Calculated properties

Q: What does RPBE ΔSCF on r²SCAN+rVV10 geometries give for a C atom (bonded to 2 C and S, and to Ru of the surface) of intact adsorbed PhSH on adsorbate-free Ru (0001) facet (adsorbed at a surface density of 0.99 × 10¹⁴ per cm²) (remark: its lab check passed, but had no case like this; at best metastable, as a reacted form is lower)?
A: The core-level C 1s binding energy (from the Fermi level, calibrated to one measured line) is 284.99 eV.

Q: What does r²SCAN+rVV10 give for a C atom (bonded to 3 H and As; one of 3 alike) of gaseous trimethylarsine (AsMe3) (isolated molecule)?
A: The bond length C-H is 1.09 Å and the bond length C-As is 1.97 Å.

Q: What does DD-r²SCAN give for the (Ga_Si + B_Si) complex in diamond cubic Si (lowest-energy configuration for each charge state)?
A: The lowest principal value of the elastic dipole (positive if it expands the crystal) (charge -1, Fermi level at the valence band top) is -11.7 eV, the middle principal value of the elastic dipole (positive if it expands the crystal) (charge -1, Fermi level at the valence band top) is -6.3 eV and the highest principal value of the elastic dipole (positive if it expands the crystal) (charge -1, Fermi level at the valence band top) is -6.3 eV.

Task: estimate the PBEsol on HSE06 geometries result for Fe_Si in 4H-SiC (P6_3mc) (4H polytype, charge +2, spin 1, on the hexagonal site of Si, about C3v symmetry, nucleus: Si with 4 C at 1.88 to 1.89 Å, 5.33 Å from the atom with the most spin, mean of 9 alike) (remark: may be spin-contaminated).
Answer: net spin on the atom (in its Voronoi cell) 0.000 electrons

Task: estimate the ωB97M-V//ωB97X-D3(BJ) result for the gas-phase ion-pair formation e⁻ + InCl2(SMe) → InCl2⁻ + SMe⁺ + e⁻ (remark: not checked against measurements).
Answer: thermochemical threshold energy at 0 K 8.69 eV

Task: estimate the r2SCAN result for an In atom (bonded to 5 O; 3.86 Å from the defect) at interstitial H (charge +1; as a hydroxyl; nearest metals Ga at 2.4 Å, In at 2.7 Å, Ga at 3.0 Å, Ga at 3.0 Å and In at 3.1 Å) in amorphous InGaO_x (In/Ga = 1/1) (remark: such values missed their lab check, which had only other elements; a learned potential made the glass).
Answer: quadrupole coupling C_Q of ¹¹⁵In -305 MHz and field-gradient asymmetry η 0.70

Q: What does rev-vdW-DF2 give for the band of the C-H stretch of CH bonded to two C and Hf (5 modes per cell) at the reacting site before the step O-H* + O-Hf(C5H5)(NMe2)2* → (O)2Hf(C5H5)(NMe2)* + HNMe2 (earlier: HfCp(NMe2)3 binds at O-H and loses NMe2 as HNMe2) on SiO2 (amorphous, surface OH: 4.1 nm⁻²) (A_cell = 1.5 nm²) (remark: not checked against measurements; one small patch, and a learned potential made the glass)?
A: The infrared intensity (per cell, field normal to the surface) is 1.4 km/mol.

Q: What does ωB97M-V without VV10//ωB97X-D3(BJ) give for gaseous GaH3(PH3) (name: trihydrido(phosphine)gallium) (remark: not checked against measurements)?
A: The mean static electronic polarizability is 9.70 Å³.

Task: estimate the PBEsol on rescaled r²SCAN geometries result for a free-standing 1.24 nm diameter [100] nanowire of TaAs (I41md) (24 atoms per repeat, as Ta12As12, 300 K, current along the wire) (remark: not checked against measurements; partly reconstructed from the ideal cut; its moments gain little, and may vanish with more k-points).
Answer: ballistic conductance (Fermi level shifted by -0.2 eV) 1.71 G₀, ballistic conductance (Fermi level shifted by -0.1 eV) 2.10 G₀, ballistic conductance (Fermi level shifted by +0.1 eV) 3.06 G₀ and ballistic conductance (Fermi level shifted by +0.2 eV) 4.43 G₀

Task: estimate the r²SCAN on r²SCAN+rVV10 geometries result for a surface Hf atom (bonded to 6 O, and to N of the adsorbate; 0.8 Å below the adsorbate-free surface's top heavy atom; one of 2 alike) beside intact adsorbed HfCp(NMe2)3 on clean m-HfO2(-111) (adsorbed at a surface density of 0.76 × 10¹⁴ per cm²).
Answer: Bader charge of Hf (ground state) 2.63 e, Bader charge of Hf (with the core hole, counting its charge) 2.75 e and range of the initial-state Hf 4f7/2 shifts over the like atoms (highest less lowest) 0.23 eV

Task: estimate the ωB97M-V//PBE0-D3(BJ) result for the gas-phase reaction Al(nacnac)3 → Al(nacnac)2 + nacnac (nacnac: N,N'-dimethyl-2,4-pentanediiminato) (remark: not checked against measurements; the program warned about an electronic state).
Answer: bond dissociation enthalpy at 298 K 362.5 kJ/mol, Gibbs energy of reaction at 298 K and 1 bar 279 kJ/mol, Gibbs energy of reaction at 500 K and 1 bar 225 kJ/mol and Gibbs energy of reaction at 700 K and 1 bar 173 kJ/mol

Q: What does r²SCAN+rVV10 give for O on an outer site of S in free-standing monolayer TiS3 (remark: not checked against measurements)?
A: The formation energy when neutral (from O2 gas and α-S) is -1.32 eV.

Task: estimate the B2GP-PLYP-D3(BJ)//ωB97X-D3(BJ) result for non-resonant production of the fragment ion pair Y⁺ + NH2⁻ by electron impact on gaseous Y(NH2) (remark: not checked against measurements; a ground state's spin is unsure).
Answer: thermochemical threshold energy at 0 K 9.79 eV

Task: estimate the LAK on r²SCAN geometries result for an H atom (of a hydroxyl; nearest O at 0.975 and 2.14 Å; its O has Ga at 1.90 Å (which has 4 O), Zn at 2.00 Å (4 O)) at an O vacancy holding two H (charge +2; as one H on metal and a hydroxyl; the missing O was bonded to 2 Ga and 1 Zn; nearest metals Ga at 1.9 Å, Ga at 2.0 Å, Zn at 2.9 Å, Ga at 3.3 Å and Ga at 3.3 Å) in amorphous 1:3:2 indium-gallium-zinc oxide (remark: such values missed their lab check, which had only other elements; a learned potential made the glass).
Answer: quadrupole coupling C_Q of ²H 0.266 MHz and field-gradient asymmetry η 0.07

Q: What does LAK on r²SCAN geometries give for an O atom (bonded to 1 In, 1 Ga and 1 Zn; 3.55 Å from the defect) at an O vacancy (charge 0; the missing O was bonded to 1 In, 1 Ga and 2 Zn; nearest metals In at 1.5 Å, Ga at 1.8 Å, Zn at 2.2 Å, Zn at 2.7 Å and Ga at 3.5 Å) in InGaZnO4 quenched into the amorphous state at 3 K ps⁻¹ (remark: such values missed their lab check; a learned potential made the glass; includes a lasting rearrangement of the glass)?
A: The quadrupole coupling C_Q of ¹⁷O is 3.88 MHz.

Task: estimate the ωB97M-V//ωB97X-D3(BJ) result for the electron-induced loss of a singly charged oxygen cation from gas-phase AsO2F leaving neutral AsOF and 2 free electrons (remark: not checked against measurements).
Answer: thermochemical threshold energy at 0 K 16.27 eV

Q: What does r²SCAN+rVV10 give for Hf on free-standing graphene with a 21.8° tilt GB (5-7 defects) (at the saddle point for penetration through the sheet)?
A: The distance from the sheet's mid-plane is 0.18 Å, the Bader charge of Hf is 2.20 e, the Hirshfeld moment of Hf is 0.00 μB, the net spin moment is 0 μB, the shortest Hf-C distance is 2.05 Å and the deformation energy of the sheet is 12.35 eV.

Q: What does r2SCAN give for an In atom (bonded to 6 O; 3.17 Å from the defect) at interstitial H (charge -1; as a hydroxyl; nearest metals In at 2.6 Å, Zn at 2.6 Å, In at 2.7 Å, In at 2.8 Å and Zn at 2.9 Å) in amorphous In-Ga-Zn oxide (In:Ga:Zn = 10:1:1) (remark: not checked against measurements; a learned potential made the glass; it may ionize in a larger cell; metals trap two of the electrons, and in HSE06 such forms are almost never as stable as charge +1; without the cell's charged background, about 0.2 eV higher per unit of positive charge; with the core hole its sign may differ)?
A: The initial-state In 1s binding-energy shift (relative to its element's mean in the defect-free film) is -0.58 eV and the initial-state In 1s binding-energy shift (relative to the same atom without the defect) is -0.35 eV.

Q: What does RPBE-D3//r²SCAN+rVV10 give for WCl6 on a suspended single layer of MoS2 (molecularly adsorbed at 0.72 per nm²) (remark: not checked against measurements)?
A: The adsorption energy (negative if bound) is -0.59 eV.

Q: What does ωB97M-V/SMD//B3LYP-D4 with no outer waters give for the aqueous conversion of [Ge(H2O)4]²⁺ (distorted seesaw, singlet) to [Ge(H2O)5]²⁺ (square pyramidal, singlet) (H₂O(l) used to balance the equation) (remark: not checked against measurements)?
A: The standard Gibbs energy change at 25 °C is 10.6 kJ/mol.

Q: What does transition-state theory on optB88-vdW//r²SCAN+rVV10 give for the reaction C6H4N3* + H2 → benzotriazole + H* at a full inhibitor layer of benzotriazole (bound by benzotriazole + OH* → C6H4N3* + H2O; 3.6 per nm²) on amorphous Al2O3 with 7.2 OH per nm² (1.11 nm² cell, gas at 10 Pa) (remark: r2SCAN+rVV10 missed its lab check on layers' densities and losses; one patch of a glass that a learned potential made; other bonds change too; the slab has a lower form)?
A: The log10 of the reverse rate constant in s⁻¹ (250 °C) is 4.4, the Arrhenius activation energy of desorption of the gaseous product (250 °C) is 1.47 eV, the log10 of the rate constant of desorption of the gaseous product in s⁻¹ (250 °C) is 4.0 and the log10 of the reaction probability per collision (250 °C) is -19.8.

Task: estimate the r²SCAN+rVV10 on rescaled PBEsol geometries result for Al3Sc (132) (L12 structure, unreconstructed, vicinal to (111), second lowest-energy edge termination in PBEsol at midway chemical potentials, whose least coordinated atom is Al with 6 neighbours, with 0.33 fewer Sc atoms per period than the crystal and its terraces would have) (remark: not checked against measurements).
Answer: surface energy (chemical potentials midway between the pure elements' limits) 1.84 J/m²

Q: What does B2GP-PLYP-D3(BJ)//ωB97X-D3(BJ) give for gaseous SiH(SiH3)2 (name: hydridobis(silyl)silicon)?
A: The adiabatic ionization energy is 7.31 eV.

Task: estimate the ωB97X-D3(BJ) result for gaseous Se(SiMe3)Cl⁺ (doublet, cation of: chloro(trimethylsilyl)selenium).
Answer: Se-Si distance 2.444 Å, Se-Cl distance 2.080 Å and Cl-Se-Si angle 98 degrees

Task: estimate the ωB97M-V//ωB97X-D3(BJ) result for an intermediate of the gas-phase ligand exchange Ni(acac)2 + BH3 → NiH(acac) + BH2OC(CH3)(CHC(CH3)(O)) (triplet, with both the old and the new bonds; acac: acetylacetonate) (remark: not checked against measurements; a ground state's spin is unsure).
Answer: enthalpy at 298 K relative to the separated reactants -99.2 kJ/mol

Task: estimate the RPBE//rev-vdW-DF2 result for the surface reaction SiCl(CH3)3_ads → SiCl(CH3)2_ads + CH3_ads over Mo(110) (remark: the path may rise further; only an estimate, as no saddle converged; a reactant or product has no intact minimum; further bonds break past the saddle).
Answer: energy of the transition state relative to the gas-phase reactant 0.98 eV

Q: What does ωB97M-V//ωB97X-D3(BJ) give for the gas-phase dissociative electron attachment e⁻ + ZnEt2(AsH3) → ZnEt(AsH3)⁻ (as loosely held pieces) + C2H5 (remark: not checked against measurements)?
A: The thermochemical threshold energy at 0 K is 1.98 eV.

Q: What does r²SCAN+rVV10 give for a Cl atom (in Cl3Si; bonded to Si, and to Zr of the surface; one of 2 alike) of the adsorbed product of the step O-H* + SiCl4 → O-SiCl3* + HCl on hydroxylated monoclinic ZrO2(-111), with 4.5 bridging OH per nm² (coverage 0.75 per nm²) (remark: the product may have lower forms)?
A: The bond length Cl-Si is 2.08 Å, the bond length Cl-Zr (to the surface) is 3.02 Å and the height above the adsorbate-free surface's top heavy atom is 1.4 Å.

Q: What does rev-vdW-DF2 give for the Si-terminated IrSi(011) surface with one Si atom at 2.7 Å depth replaced by Zn (unit cell with b < a < c) (remark: this method missed its lab check on pure metals)?
A: The substitution energy (Zn taken from solid Zn, Si returned to solid Si) is 1.64 eV and the segregation energy (from the like site 4.5 Å deep, negative if this site is favored) is -0.02 eV.

Task: estimate the HSE06 ΔSCF result for a Ga atom (bonded to 1 H at 1.53 Å and 3 N at 1.95 to 1.98 Å; 0.9 Å into the GaN from the interface at the Ga face (0001) of GaN) in a stack of Al2SiO5 on GaN(0001) (remark: atoms' shifts narrowly missed their lab check; one small model of the interface).
Answer: core-level Ga 2p binding-energy shift (relative to the mean line inside the GaN) -0.23 eV

Q: What does PBEsol give for Ce-doped t-ZrO2 (P42/nmc, 12.5% Ce on cation sites) (polar-phase (111) in-plane lattice, ε∥ = +2%, this phase in its lowest-energy epitaxial orientation, single quasirandom Zr28Ce4O64 supercell) (remark: not checked against measurements; the tetragonal cell is distorted, and is tetragonal only on average)?
A: The mean optical permittivity is 5.79.

Q: What does r²SCAN+SOC + Boltzmann transport with a constant mean free path give for Mo3NiB3 (Cmcm) (r2SCAN structure, axes a < b < c) (remark: not checked against measurements)?
A: The transverse orbital magnetoresistance Δρ/ρ (averaged over three axes, with field times mean free path at 100 T nm) is 2.6 %, the transverse orbital magnetoresistance Δρ/ρ (averaged over three axes, with field times mean free path at 1000 T nm) is 52 %, the longitudinal orbital magnetoresistance Δρ/ρ (averaged over three axes, with field times mean free path at 100 T nm) is 0.81 % and the longitudinal orbital magnetoresistance Δρ/ρ (averaged over three axes, with field times mean free path at 1000 T nm) is 15 %.